First-principles data

compound & symmetry & method & shear modulus [GPa] \\
\hline
cubic HfZn$_3$ & Pm-3m, no. 221 & DFT-r2SCAN & 37 \\